Simulation summary

Crystal, Space group, Case, Method, Calculated maximum bandgap in the neighbourhood of the Fermi energy [eV], Calculated HOMO-LUMO energy gap ΔEHL [eV]
cubic CsHgRbTe, F-43m, "neutral point defect V_Hg, cell size N_atoms = 32", hybrid DFT (HSE06), 2.472, 2.472